{"compound": "TaN", "space_group": "P-6m2", "system": "Ir on Ta's site", "method": "PBEsol on r²SCAN geometries", "remark": "not checked against measurements; may not be converged with the cell's size", "dissolution energy of Ir with elemental bulk Ir and Ta as reference states [eV]": 4.87}
{"compound": "ZnSe (space group F-43m) doped with 3.4×10²⁰ cm⁻³ Al occupying 1.56% of the Zn sublattice", "system": "periodic array of neutral dopants, at the undoped r2SCAN lattice, no spin-orbit coupling", "method": "LAK on r²SCAN geometries", "remark": "the same calculation in HSE06 missed its lab check", "increase in the optical gap ΔEg,opt (undoped host, rigid bands, equal electron density) [eV]": 0.876, "rigid-band electron optical effective mass of the undoped host at equal carrier density [m_e]": 0.312, "unscreened plasma energy of the undoped host in the rigid-band approximation at the same electron concentration [eV]": 1.23}
{"compound": "hydroxylated anatase TiO₂(001) with 4.7 terminal OH/nm²", "system": "reaction O-H* + O-Ti(NEtMe)3* → (O)2Ti(NEtMe)2* + HNEtMe (later ligand exchange; following O-H* + Ti(NEtMe)4 → O-Ti(NEtMe)3* + HNEtMe; the grafted Ti is bonded to one O of the surface), 1.28 nm² cell", "method": "rev-vdW-DF2//r²SCAN+rVV10", "remark": "not checked against measurements; may be largely strain; the starting surface has a lower form", "energy change of reaction, final state = separated products [eV]": -0.02, "ΔE_rxn (adsorbed products, before desorption) [eV]": -0.19, "energy cost of desorbing the gaseous product from the surface [eV]": 0.17}
{"compound": "Si-H bond oxidation of Si(OH)₃-H by H₂O₂ together with F⁻ in water", "system": "3 further explicit waters, etchant at 1 mol/L, its parts already together, multistep oxidation", "method": "PBE0-D3(BJ)/SMD//B3LYP-D4", "remark": "this method missed its lab check", "ΔG of the reactant complex vs. separated reactants (25 °C) [kJ mol⁻¹]": -3.4, "ΔG‡(TS1) relative to separated reactants (Si–O formation + 3 H transfers, 25 °C) [kJ mol⁻¹]": 74.5, "G_rel of the intermediate (adduct, 25 °C, separated reactants as reference) [kJ mol⁻¹]": 52.4, "Gibbs free energy of TS2 (H–O formation, Si–H and O–O cleavage, H transfer) relative to the separated reactants at 25 °C [kJ mol⁻¹]": 82.0, "relative Gibbs energy of the post-reaction complex (25 °C, separated reactants as zero) [kJ mol⁻¹]": -442.8}
{"compound": "substrate-free alpha-Al₂O₃ film (R-3c corundum) with (01-12) orientation and 8 layers of cations", "system": "indexed on a 4.8 × 4.8 × 13.0 Å cell, with 1 × (O replaced by 2 Cl) on each face per 24 Å² cell", "method": "one-shot HSE06 on r²SCAN+rVV10 orbitals and geometries", "remark": "not checked against measurements; the k-mesh can miss a band edge", "ionization energy averaged over both surfaces [eV]": 8.71, "EA (average of both surfaces) [eV]": 2.67, "calculated E_gap (counting any surface states) [eV]": 6.05}
{"compound": "an intermediate of the gas-phase insertion TiF4 + GeH2 → Ti(GeH2F)F3", "system": "singlet, with both the old and the new bonds, off the path", "method": "PW6B95-D3(BJ)//ωB97X-D3(BJ)", "remark": "not checked against measurements", "enthalpy at 298 K with respect to the infinitely separated reactants [kJ mol⁻¹]": -70.7}
{"compound": "near-interfacial V_O defect with one S atom added, a-HfO₂ on a-InGaZn₄O₇", "system": "0.2 Å into the amorphous HfO2 from interface 1", "method": "DFT-HSE06", "remark": "one site in one model; one charge is only metastable; the passivant doesn't stay bonded at the defect; the defect moves or rebonds away from this site; includes a wider rearrangement of the stack; an unsure charge correction; its depth differs with its charge; this method missed its lab check", "(+6/+5) charge transition level above the a-InGaZn₄O₇ VBM [eV]": 2.80}
{"compound": "SiH₃CH₃* → SiH₂CH₃* + H* over Si-terminated NbSi₂(10-12) in the presence of 3.9 N(CH₃)₂ per nm²", "system": "1.53 nm² cell", "method": "harmonic transition-state theory on optB88-vdW//rev-vdW-DF2", "remark": "the same calculation in rev-vdW-DF2 missed its lab check on clean surfaces' barriers; the layer rearranges into a higher form than its reference, and a lower one may exist; any barrier to entering the layer is left out", "log10 of the probability of reaction per impinging gas molecule at 300 °C, provided the layer does not block it": -4.3}
{"compound": "a free-standing (-111) film of 6 cation layers cut from monoclinic (P21/c) Hf0.5Zr0.5O2", "system": "Hf and Zr in alternate planes, bare, doped with 2 Sm for Hf and 1 O vacancy per 44 Å² cell, dopants in the second cation layer", "method": "one-shot HSE06 on r²SCAN+rVV10 orbitals and geometries", "remark": "not checked against measurements; includes a move of the O vacancy to the surface", "energy of solution of Sm from cubic bixbyite Sm₂O₃, releasing monoclinic HfO₂ [eV per Sm]": 0.288}
{"compound": "O vacancy near the interface of an amorphous Al₂O₃ layer on a WSe₂ monolayer", "system": "2.5 Å into the amorphous Al2O3 from interface 2, at a site bonded to 3 Al", "method": "HSE06+D3(BJ)", "remark": "one site in one model; a metastable level; not converged with the cell's size; a lower structure may be missing; this method missed its lab check; includes rebonding", "1D configuration coordinate offset ΔQ, charge states +2/+1 [amu^½ Å]": 11.7}
{"compound": "F-decorated V_O near the interface between Al₂O₃ and GaN(0001)", "system": "1.1 Å into the amorphous Al2O3 from interface 1, the Ga face, (0001), of GaN against Al2O3", "method": "HISS", "remark": "one site in one model; includes a wider rearrangement of the stack; a lower structure may be missing; not checked against measurements", "passivation reaction energy Er (products minus reactants) using F₂ molecules as the reference, with the Fermi level halfway between the GaN band edges [eV]": -4.99, "energy of passivation by HF with release of 1/2 H₂ (exothermic if negative), Fermi level at mid-gap of GaN [eV]": -1.95}
{"compound": "substitutional C on an O site with added H near the amorphous Al₂O₃/amorphous InGaZnO₄ interface", "system": "3.5 Å into the amorphous InGaZnO4 from interface 2", "method": "HISS", "remark": "one site in one model; shallow levels aren't counted; the passivant doesn't stay bonded at the defect; includes a wider rearrangement of the stack", "stable defect charge at EF − EV = 0, with EV that of a-InGaZnO₄ [e]": 7, "charge state of lowest formation energy at the conduction band minimum of amorphous InGaZnO₄ [e]": 1}